First-principles data

Compound; Case; Theory; Minimum Cr-Rh distance from the solute [Å]; Bader charge of the Cr solute [e]; μ_Hirshfeld(Cr solute) [Bohr magnetons]; Cr solute Voronoi volume [Å^3]
Cr in the Σ5 (001) twist grain boundary of FCC Rh; most stable solute configuration, Γ = 1/0.72 atoms/nm²; DFT (r2SCAN); 2.59; 1.03; 2.41; 13.4